First-principles data

Ga2MoWO8F2 (P-4m2) | PET-OMat-S (machine-learned potential) (remark: doubtful: the cell and its end members may not have kept one structure) | energy of mixing from GaMoO4F and GaWO4F in the P4/nmm structure 0.187 meV/atom